DFT results

r²SCAN+rVV10 gives a freestanding (101)-oriented tetragonal Hf0.5Zr0.5O2 (P42/nmc) thin film with a thickness of 6 cation layers (Miller indices for a 3.6 × 3.6 × 5.2 Å cell, alternating Hf and Zr planes, unpassivated, 2 Nd_Hf + 1 V_O per 45 Å² cell, dopants in the surface cation layer) (remark: this method missed its lab check; the doped film is only metastable; includes the doped film's leaving its phase with the dopants in the middle) a segregation energy from the film's middle (negative if favorable) of -0.594 eV per Nd.

one-shot HSE06 on r²SCAN+rVV10 orbitals and geometries predicts that an M-phase (P21/c) HfO2 (001) film with 6 layers of metal ions and vacuum on both sides (Nd-doped on Hf sites in a 2×1 cell, 2 Nd and 1 O vacancy per 53 Å² cell, bare, dopants in the outermost cation layer) (remark: the same calculation in r2SCAN+rVV10 missed its lab check; includes a lasting rearrangement of the host; the doped film is only metastable with the dopants in the middle) has a segregation energy from the film's middle (negative if favorable) of -1.405 eV per Nd.